Calculated properties

Within one-shot HSE06 on r²SCAN+rVV10 orbitals and geometries, a freestanding (-111)-oriented monoclinic ZrO2 (P21/c) thin film with a thickness of 6 cation layers (bare, doped with 1 Ca for Zr and 1 O vacancy per 44 Å² cell, dopants in the second cation layer) (remark: not checked against measurements; includes a move of the O vacancy to the surface) is found to have a doping energy per Ca atom, rock-salt CaO source and m-ZrO2 sink of 0.389 eV per Ca.